First-principles data

MgSnS2, sheet, +1% uniaxial strain along a shortest lattice vector by PBE (remark: doubtful) -> conduction band minimum below the vacuum level 4.66 eV
HfSSe, sheet, +1.6% uniaxial strain along a shortest lattice vector, other dimensions held by SCAN -> conduction band minimum below the vacuum level 5.01 eV
SnPbSSe, sheet, +0.75% biaxial strain in its plane by PW91 (remark: doubtful) -> conduction band minimum below the vacuum level 3.40 eV
Sn3S2Se4, sheet by r²SCAN+rVV10 (remark: doubtful) -> conduction band minimum below the vacuum level 5.11 eV
As2Te3, sheet by WC -> conduction band minimum below the vacuum level 4.08 eV
Hf3Se5Te, sheet, -0.8% uniaxial strain along a shortest lattice vector by LDA -> conduction band minimum below the vacuum level 5.19 eV
CdZnBr4, sheet by HSEsol -> conduction band minimum below the vacuum level 3.27 eV
Hf2ZrS3Se3, sheet by PBEsol -> conduction band minimum below the vacuum level 5.16 eV
SnSSe, sheet by PBEsol (remark: doubtful) -> conduction band minimum below the vacuum level 5.10 eV
WSeTe, sheet by rev-vdW-DF2 (remark: doubtful) -> conduction band minimum below the vacuum level 4.03 eV
PbI2, sheet by LDA -> conduction band minimum below the vacuum level 3.95 eV
WSe2, sheet by HSEsol -> conduction band minimum below the vacuum level 3.62 eV
Ge2SSe, sheet by HSE06@PBE -> conduction band minimum below the vacuum level 3.04 eV
Bi2Te3, sheet by PBE+D4 -> conduction band minimum below the vacuum level 4.31 eV
TlGaSeTe, sheet by HSE06 (remark: doubtful) -> conduction band minimum below the vacuum level 4.56 eV
MoW3S2Se6, sheet, -1% biaxial strain in its plane by PW91 (remark: doubtful) -> conduction band minimum below the vacuum level 3.86 eV